When Pb4Ca2BaS7 (C2/m, No. 12) (carriers: holes) is calculated with hybrid DFT (HSE06), the smallest principal hole effective mass (HSE06) is 0.33 mₑ, the HSE06 hole effective mass along the heaviest direction is 1.13 mₑ, the assured DOS mass m_d* for holes from HSE06 is 0.55 mₑ, the hole Fermi surface complexity factor (HSE06) is 1.0, the assured N_v*K* for holes (HSE06) is 1.0 and the min[E_VB1(k) − E_VB2(k)] for the top two valence bands near the VBM (HSE06) is 0.27 eV.
We ran DFT (r2SCAN) on Fe8HfSi4 (Immm, No. 71) and found that its mass density is 7.57 g/cm3, its signed distance to the hull of all other phases (positive above) is 76 meV/atom, its crystal binding energy relative to isolated atoms is 5.06 eV/atom and its total DOS at the Fermi energy is 0.29 per eV per atom.
When the (230) Be2GeSiN4 surface (Pc, No. 7) is calculated with DFT (r2SCAN) (remark: may be polar), the γ_surf is 2.43 J m⁻².
When a neutral O-site vacancy (v(O)) in V5Zn6Li6SbO24 (P1, No. 1) (O-rich) is calculated with DFT (PBEsol), the formation enthalpy is 1.98 eV.
We ran DFT (r2SCAN) on InCa3TlTe4 (P-3m1, No. 164) and found that its bulk modulus is 29 GPa.
When GaSc3Bi4Ba8O24 (Pm-3m, No. 221) is calculated with DFT (r2SCAN), the bulk modulus is 138 GPa.
When Rb2O2 (Immm, No. 71) is calculated with DFT (r2SCAN), the net spin moment is 0.00 Bohr magnetons per atom.
When Ra5N3 (C2/m, No. 12) is calculated with r²SCAN+rVV10, the shear modulus G is 12 GPa and the Young's modulus of elasticity is 30 GPa.
When Mg3Fe8CrS8O32F8 (P-1, No. 2) is calculated with r²SCAN+U, the ΔH_f is -1.97 eV/atom.
We ran RPBE on Al8ZnNi10Hf (I4/m, No. 87) (remark: +1.89 eV on another face) and found that its RPBE-calculated carbon adsorption energy ΔE_C* is 2.29 eV.
When TiTlKO3 (Pbcm, No. 57) is calculated with DFT (r2SCAN), the volume per atom is 16.4 Å3/atom.
We ran DFT (r2SCAN) on a neutral Ag-site vacancy (v(Ag)) in VAg3Se4 (P-43m, No. 215) and found that its ΔM_tot per vacancy is 0.00 μ_B.
When the (0001) surface of Ni3In2Bi (P6/mmm) is calculated with the study of adsorption in HSE06+D4 (starting from r²SCAN's structures), the energy change on hydrogen adsorption using the HSE06 hybrid functional with Grimme's D4 dispersion is -1.10 eV, the energy change on sulfur adsorption using the HSE06 hybrid functional with Grimme's D4 dispersion is -2.15 eV and the ΔE_H* − ΔE_S* at the HSE06-D4 level is 1.04 eV.
We ran DFT (PBEsol) on Os2Re6HfScHo2 (P3m1, No. 156) and found that its bulk modulus is 243 GPa.
We ran r²SCAN+rVV10 on Pd4Pt2Au3Bi (P4mm) and found that its volume per atom is 16.4 Å3/atom.
When AuPt2Sb2Te4 (P-3m1, No. 164) is calculated with r²SCAN+rVV10, the shear modulus G is 36 GPa and the Young's modulus of elasticity is 91 GPa.
When Ba2O (P-3m1, No. 164) is calculated with DFT (r2SCAN), the ΔH_f is -1.69 eV/atom.
We ran DFT (r2SCAN) on MgSr3Ge5O14 (P321, No. 150) and found that its net spin moment is 0.00 Bohr magnetons per atom.
When Al3MgLiP4 (Pmn21, No. 31) is calculated with hybrid DFT (HSE06), the theoretical minimum vertical gap between the valence and conduction bands is 2.65 eV.
We ran DFT (r2SCAN) on Cr23C6-type Co23B6 and found that its maximum atomic magnetic moment μ_max is 2.23 μ_B, its net magnetization is 1.44 T, its absolute spin polarisation at the Fermi level is 54 % and its energy change from FM to the most stable non-FM ordering is 23 meV per magnetic atom.
We ran r²SCAN+rVV10 on Ag (P4132, No. 213) and found that its ΔH_f is 0.06 eV/atom.
We ran r²SCAN+U on Mo7GaSi15AsO48 (P1, No. 1) and found that its shear modulus G is 67 GPa and its Young's modulus of elasticity is 168 GPa.
We ran the study of doping limits (r²SCAN, against HSE06's band edges) on GaZnAgS3 (C2221, No. 20) and found that its p-type dopability limit above the valence band edge is 0.42 eV, its n-type Fermi-level limit below E_C is 0.74 eV and its min(n-type doping limit below CBM, p-type doping limit above VBM) is 0.42 eV.
We ran hybrid DFT (HSE06) on Sn12RbTe12I (R-3, No. 148) and found that its theoretical band gap is 0.56 eV.
We ran DFT (r2SCAN) on GdLiRb2H6 (Fm-3m, No. 225) and found that its ΔH_f is -0.32 eV/atom.
When Mo8PdCo7Sr16O48 (P-1, No. 2) is calculated with r²SCAN+U, the bulk modulus is 143 GPa.
When SrZr4N5 (R-3m) is calculated with DFT (PBEsol), the ΔH_f is -1.75 eV/atom.
When VNiLiO4 (P4122, No. 91) is calculated with DFT (r2SCAN), the maximum atomic magnetic moment μ_max is 1.60 μ_B, the net magnetization is 0.00 T and the energy change from FM to the most stable non-FM ordering is -1 meV per magnetic atom.
We ran DFT (r2SCAN) on Ca2Pd2Sb (Fdd2) and found that its mass density is 5.97 g/cm3, its signed distance to the hull of all other phases (positive above) is 71 meV/atom, its crystal binding energy relative to isolated atoms is 3.86 eV/atom and its total DOS at the Fermi energy is 0.58 per eV per atom.
We ran r²SCAN+rVV10 on Pt2PdLa2Ba (Cmcm, No. 63) and found that its volume per atom is 26.5 Å3/atom.
We ran hybrid DFT (HSE06) on Be2Sr2O3Te (R32, No. 155) and found that its theoretical band gap is 3.76 eV.
We ran DFT (r2SCAN) on Pd3B (P6322, No. 182) and found that its shear modulus G is 49 GPa and its Young's modulus of elasticity is 135 GPa.